DFT results

Task: estimate the transition-state theory on optB88-vdW//r²SCAN+rVV10 result for the reaction C4H12NOSi* + H* → C4H13NOSi at a full inhibitor layer of bis(dimethylamino)dimethylsilane (bound by SiMe2(NMe2)2 + H* → SiC4H12N* + C2H7N; 1.8 per nm²) on a-Al2O3 (7.2 OH/nm²) (1.11 nm² surface unit cell) (remark: r2SCAN+rVV10 missed its lab check on layers' densities and losses; one patch of a glass that a learned potential made; the slab has a lower form).
Answer: Arrhenius activation energy for the forward reaction (250 °C) 0.28 eV, log10 of the forward rate constant in s⁻¹ at 250 °C 10.2, base-10 logarithm of the reverse rate coefficient in s⁻¹ at 250 °C 12.4, Arrhenius-form activation energy for release of the gaseous product from the surface at 250 °C 1.42 eV and log10 of the desorption rate constant of the gaseous product in s⁻¹ at 250 °C 5.2

Q: What does transition-state theory on HSE06-D3(BJ)//r²SCAN+rVV10 give for the reaction C2F3O2* + H* → CHF3 + CO2* at a full inhibitor layer of CF3COOH (bound by CF3COOH + NH2* → C2O2F3* + NH3; 3.4 per nm²) on a-Si3N4 surface bearing 4.3 NH2 groups and 4.3 NH groups per nm² (1.16 nm² surface unit cell) (remark: r2SCAN+rVV10 missed its lab check on layers' densities and losses; its edge-sharing tetrahedra may be unusually reactive; one patch of a glass that a learned potential made; the slab has a lower form)?
A: The Arrhenius activation energy for the forward reaction (250 °C) is 3.01 eV, the log10 of the forward rate constant in s⁻¹ at 250 °C is -15.3, the base-10 logarithm of the reverse rate coefficient in s⁻¹ at 250 °C is -19.6, the Arrhenius-form activation energy for release of the gaseous product from the surface at 250 °C is 0.26 eV and the log10 of the desorption rate constant of the gaseous product in s⁻¹ at 250 °C is 12.9.

Q: What does transition-state theory on optB88-vdW//r²SCAN+rVV10 give for the reaction C4H12NOSi* + H* → C4H13NOSi at a full inhibitor layer of bis(dimethylamino)dimethylsilane (bound by SiMe2(NMe2)2 + H* → SiC4H12N* + C2H7N; 2.1 per nm²) on a-SiO2 (4.1 OH/nm²) (1.45 nm² surface unit cell) (remark: r2SCAN+rVV10 missed its lab check on layers' densities and losses; a lower path may exist; one patch of a glass that a learned potential made; the products lie above the transition state; the slab has a lower form)?
A: The Arrhenius activation energy for the forward reaction (250 °C) is 1.55 eV and the log10 of the forward rate constant in s⁻¹ at 250 °C is -2.2.

Task: estimate the transition-state theory on rev-vdW-DF2//r²SCAN+rVV10 result for the reaction C6H12BO3* + H* → C6H13BO3 at a full inhibitor layer of pinacolborane (bound by HBpin + H* → BC6H12O2* + H2; 3.3 per nm²) on amorphous HfO2 with 6.7 OH per nm² (1.19 nm² cell) (remark: r2SCAN+rVV10 missed its lab check on layers' densities and losses; one patch of a glass that a learned potential made).
Answer: Arrhenius activation energy for the forward reaction (250 °C) 1.12 eV, log10 of the forward rate constant in s⁻¹ at 250 °C 2.1, base-10 logarithm of the reverse rate coefficient in s⁻¹ at 250 °C 9.8, Arrhenius-form activation energy for release of the gaseous product from the surface at 250 °C 1.14 eV and log10 of the desorption rate constant of the gaseous product in s⁻¹ at 250 °C 7.7

Q: What does transition-state theory on rev-vdW-DF2//r²SCAN+rVV10 give for the reaction C3H7ClSi* → C3H7* + ClSi* at a full inhibitor layer of trichloro(propyl)silane (bound by Si(nPr)Cl3 → SiC3H7Cl* + 2 Cl*; 1.3 per nm²) on clean ruthenium (0001) surface (1.57 nm² surface unit cell) (remark: r2SCAN+rVV10 missed its lab check on layers' densities and losses; a higher saddle may lie on the way; an unconfirmed saddle; with estimated vibrations)?
A: The Arrhenius activation energy for the forward reaction (250 °C) is 0.73 eV, the log10 of the forward rate constant in s⁻¹ at 250 °C is 6.4 and the log10 of the forward rate per site in s⁻¹ at 250 °C, ignoring the reverse reaction is 6.4.

Q: What does transition-state theory on r²SCAN+rVV10 give for the reaction C2F3O* → CF3* + CO* at a full inhibitor layer of CF3COOH (bound by CF3COOH → C2OF3* + O* + ½ H2; 3.4 per nm²) on bare W(110) (1.48 nm² cell) (remark: this method missed its lab check on layers' densities and losses)?
A: The Arrhenius activation energy for the forward reaction (250 °C) is 1.88 eV, the base-10 logarithm of the forward frequency factor in s⁻¹ at 250 °C is 13.3, the log10 of the forward rate constant in s⁻¹ at 250 °C is -4.8 and the log10 of the forward rate per site in s⁻¹ at 250 °C, ignoring the reverse reaction is -4.8.

Task: estimate the transition-state theory on rev-vdW-DF2//r²SCAN+rVV10 result for the reaction C2H5O* → C2H4O + H* at a full inhibitor layer of ethanol (bound by EtOH → C2H5O* + ½ H2; 4.7 per nm²) on bare Cu(111) (1.48 nm² cell) (remark: r2SCAN+rVV10 missed its lab check on layers' densities and losses).
Answer: Arrhenius activation energy for the forward reaction (250 °C) 0.85 eV, log10 of the forward rate constant in s⁻¹ at 250 °C 5.6 and base-10 logarithm of the reverse rate coefficient in s⁻¹ at 250 °C 8.8